Calculations on fcc Ag(100)/tetragonal ZnF2(110) with r2SCAN+rVV10 (remark: this method failed a lab check: work of separation) yield a W_sep of 0.633 J m-2.
With r2SCAN+rVV10, we obtain for ZnAlAsSe (Pmn21) (partner: Ag(001), face: (1 0 0)) an adhesion energy per unit area on Ag(001) calculated with r2SCAN+rVV10 of 0.95 J m-2, an adhesion-to-cohesion ratio for contact with silver (001) at the r²SCAN-rVV10 level of 0.37 and an Ag(001) interface energy σ_int from r2SCAN+rVV10 of 1.09 J m-2.
With r2SCAN+rVV10, we obtain for tetragonal ZnF2(110)/tetragonal MgF2(110) a W_sep of 1.63 J m-2, a shortest interfacial contact distance of 1.97 Å and an interfacial dipole of 0.0715 eV.
Calculations on orthorhombic GeAsSe(001)/orthorhombic CsO(010) with r2SCAN+rVV10 yield a W_sep of 0.334 J m-2, a shortest interfacial contact distance of 3.26 Å and an interfacial dipole of 1.71 eV.
Calculations on hexagonal Ti2InN(0001)/tetragonal Nd2O2Te(103) with r2SCAN+rVV10 yield a shortest interfacial contact distance of 2.03 Å and an interfacial dipole of 2.37 eV.
With r2SCAN+rVV10, we obtain for trigonal CaMg2Sb2(0001)/cubic BaSnO3(110) a W_sep of 1.21 J m-2, a shortest interfacial contact distance of 1.90 Å and an interfacial dipole of -0.938 eV.
Calculations on orthorhombic Pb3O4(100)/cubic InP(110) with r2SCAN+rVV10 yield a W_sep of 1.37 J m-2, a shortest interfacial contact distance of 1.57 Å and an interfacial dipole of 0.238 eV.
Calculations on hexagonal WSe2(0001)/cubic BaO(100) with r2SCAN+rVV10 with HSE06 band edges yield a VBO (WSe2 relative to BaO) of -0.215 eV and a CBO (WSe2 relative to BaO) of -2.03 eV.